With optB88-vdW, we obtain for AuAsO4 [No. 82] a calculated band gap of 1.93 eV.

With HISS, we obtain for WNi2 [P6/mmm] a calculated band gap of 0.00 eV.

Calculations on Ge7Si [Cm] (+6.75% shear strain between [100] and [010]) with hybrid DFT (HSE06) yield a calculated band gap of 0.36 eV.

Calculations on Sc4CuAgGa6 [No. 42] with BEEF-vdW yield a calculated band gap of 0.00 eV.